* brownmillerite Ca<sub>2</sub>Al<sub>2</sub>O<sub>5</sub>, Ge-for-Al substitution (4-fold site), 1 out of 8: r2SCAN substitution energy 5.42 eV
* hexagonal WSi<sub>2</sub> in P6<sub>2</sub>22, #180, Te-for-W substitution, 1 out of 9: rev-vdW-DF2 (remark: doubtful: it includes the strain energy of another functional's geometry) substitution energy 6.18 eV
* TaNbMo<sub>5</sub>P<sub>7</sub> in P3m1, #156, Cl-for-P substitution (site 2 of 7), 1 out of 21: HSE06 substitution energy 2.83 eV
* Pb7SnSe3Te5 in P1, In substituting for Pb (site 2 of 7), 1 in 14: PET-MAD-S 1.6 (machine-learned potential) substitution energy 0.27 eV
* PoSe<sub>3</sub> in Im-3m, #229, Ag-for-Po substitution, 1 out of 16: PBEsol (remark: doubtful: the k-mesh, or the interpolation on it, may be too coarse) substitution energy -0.79 eV
* BaSnZnSb<sub>2</sub> in Cc, #9, S-for-Sb substitution (8-fold site), 1 out of 12: PBEsol substitution energy -0.60 eV
* ordered Cd<sub>0.8</sub>Zn<sub>0.2</sub>O in R3m, #160, Ga-for-Zn substitution, 1 out of 4: vdW-DF-cx (remark: doubtful: it includes the strain energy of another functional's geometry) substitution energy -0.97 eV
* CdHgSSe in Pm, #6, Sb-for-Cd substitution (site 1 of 2), 1 out of 8: HSE06 substitution energy 2.86 eV
* MgCoCrS<sub>4</sub> in Imma, #74, P-for-S substitution (next to 2 Co, 1 Cr and 1 Mg), 1 out of 16: TM (remark: doubtful: it includes the strain energy of another functional's geometry) substitution energy 1.82 eV
* L12 NbRu<sub>3</sub> in Pm-3m, #221, Ag-for-Nb substitution, 1 out of 8: HSE06 (remark: doubtful) substitution energy 4.01 eV
* BaMg<sub>2</sub>AuAg in I4mm, #107, Sr-for-Ba substitution, 1 out of 5: HSE06 substitution energy 0.01 eV
* PSiTe2Y4 in P2/m, #10, As_Si, 1 out of 4: LDA (remark: doubtful: it includes the strain energy of another functional's geometry) substitution energy -1.75 eV
* Zn<sub>2</sub>SiO<sub>4</sub>-II, In-for-Zn substitution, 1 out of 12: r2SCAN+D4 substitution energy 1.86 eV
* Ta2W3S8Se2 in P1, Sb substituting for Ta (site 2 of 2), 1 in 4: PET-MAD-S 1.6 (machine-learned potential) (remark: doubtful: it includes the strain energy of another functional's geometry) substitution energy 4.78 eV
* In<sub>6</sub>Al<sub>2</sub>P<sub>5</sub>As<sub>3</sub> in P1, #1, Sn-for-P substitution (site 3 of 5), 1 out of 10: HSE06 (remark: doubtful: it includes the strain energy of another functional's geometry) substitution energy 1.96 eV
* HfTaNbC<sub>3</sub> in P3m1, #156, B-for-C substitution (site 5 of 6), 1 out of 24: r2SCAN substitution energy 0.48 eV
* Ag<sub>2</sub>CdSiS<sub>4</sub> in Pmn2<sub>1</sub>, #31, Nb-for-Cd substitution, 1 out of 4: PBEsol substitution energy 1.83 eV
* cubic SrTiO<sub>3</sub> in Pm-3m, #221, Se-for-O substitution, 1 out of 24: HSE06 (remark: doubtful: it includes the strain energy of another functional's geometry) substitution energy 6.39 eV
* SrMgZn in P-6m2, #187, Cd-for-Zn substitution, 1 out of 12: rev-vdW-DF2 (remark: doubtful: it includes the strain energy of another functional's geometry) substitution energy -0.20 eV
* RhNiSi<sub>2</sub> in P4mm, #99, Cu-for-Ni substitution, 1 out of 8: MACE-MPA-0 (machine-learned potential) substitution energy 0.88 eV
* alpha′-CoFe, Sb-for-Fe substitution, 1 out of 16: MACE-MPA-0 (machine-learned potential) substitution energy 0.76 eV
* Ti<sub>2</sub>Mo<sub>2</sub>CN<sub>3</sub> in P3m1, #156, Sn-for-Ti substitution (next to 3 C and 3 N), 1 out of 8: LDA (remark: doubtful: it includes the strain energy of another functional's geometry) substitution energy 5.85 eV
* V<sub>5</sub>As<sub>3</sub> in C2/c, #15, Si-for-As substitution (next to 2 As and 8 V), 1 out of 12: PBEsol substitution energy -1.09 eV
* Ga7As5Sb2 in Cm, S substituting for Sb (site 1 of 2), 1 in 6: r2SCAN+SOC (remark: doubtful: it includes the strain energy of another functional's geometry) substitution energy -0.33 eV